formula  space group  case  method  remark  ionization potential [eV]
Gd3Y13O24  C2  (001) surface, ending in YO2 over Y2O, from the bulk band edges  HSE06  -  5.91
(10$\bar{1}$1) Ba$_{4}$HfO$_{6}$ surface  R$\bar{3}$c  terminated by Ba over O, from the bulk band edges  r2SCAN  -  3.98
(111) SrAg$_{2}$V$_{4}$O$_{12}$ surface  P4/nbm  terminated by 2 O (out of 3 O) over half a layer of Ag, 2 O, O (out of 3 O) and 4 V, from the bulk band edges  HSE06  -  7.68
(010) AgZnInTe$_{3}$ surface  Cm  terminated by AgZnInTe$_{3}$ over AgZnInTe$_{3}$, from the bulk band edges  HSE06  -  5.21
(101) PrTeCl surface  P4/nmm  terminated by Te over Cl, from the bulk band edges  r²SCAN+rVV10  4f levels left out  5.79
(010) BaWS$_{4}$ surface  P2$_{1}$/c  terminated by S over S and S, from the bulk band edges  r²SCAN+rVV10  -  6.48
(101) Ba$_{2}$PtO$_{3}$ surface  Immm  terminated by Ba over O, from the bulk band edges  HSE06  The ionisation energy lies outside the usual range, so it may be wrong  2.41
(101) BaCaV$_{2}$O$_{7}$ surface  Pnma  terminated by half a layer of O over O, VO, O, BaVO$_{2}$, half a layer of O and O, from the bulk band edges  HSE06  -  9.23
(011) pseudo-scheelite caesium perrhenate surface  -  terminated by Cs over O, from the bulk band edges  HSE06  -  7.71
SrLaO$_{2}$(O$_{2}$)  Cm  (11$\bar{1}$) surface plane, terminated by O over O and SrLa, from the bulk band edges  r2SCAN  -  5.16
(010) Ca$_{2}$TaVO$_{6}$ surface  P2$_{1}$/c  terminated by 2 O over Ca, from the bulk band edges  HSE06  -  5.58
La3InTe6  Cmc21  (111) surface, ending in Te over In, from the bulk band edges  r²SCAN+rVV10  -  5.14
sodium pentahydrogen bis(phosphate)  P2$_{1}$/c  (100) surface plane, terminated by Na over O, from the bulk band edges  HSE06  -  8.59
AgBiW2O8  I-4  (112) surface, ending in O over 2 O, from the bulk band edges  HSE06  -  7.86
Mg2FeTeO6  P1  (001) surface, ending in Mg over 3 O and Te, from the bulk band edges  r²SCAN+U  -  4.37
(101) CH$_{5}$B$_{9}$Br$_{5}$Cs surface  P4/nmm  terminated by H over H, from the bulk band edges  r²SCAN+rVV10  -  6.38
(010) β-rhenium(IV) chloride surface  -  terminated by Cl over Cl, from the bulk band edges  r²SCAN+rVV10  -  6.67
(100) CaNbO$_{4}$ surface  P$\bar{1}$  terminated by O over O and Ca, from the bulk band edges  r2SCAN  -  7.04
(0001) rhombohedral GST-124 surface  -  terminated by Te over Sb, from the bulk band edges  r²SCAN+rVV10  -  4.57
(100) Cu$_{2}$ZnSiTe$_{2}$S$_{2}$ surface  C2  terminated by half a layer of Cu over Te, from the bulk band edges  r2SCAN  -  4.59
(110) cubic barium difluoride surface  -  terminated by half a layer of BaF$_{2}$ over BaF$_{2}$, from the bulk band edges  HSE06  -  8.29
(10$\bar{1}$) Sb$_{3}$AsTe$_{6}$ surface  P2$_{1}$/m  terminated by Te over Sb, from the bulk band edges  r²SCAN+rVV10  -  4.83
potassium strontium hexanitrocuprate(II)  Fmmm  (100) surface plane, terminated by N over K$_{2}$O$_{4}$, from the bulk band edges  HSE06  -  6.31
orthorhombic LiNO3·3H2O (110) surface  Cmcm, No. 63  half a plane of Li termination above 2 O, from the bulk band edges  r²SCAN+rVV10  -  7.47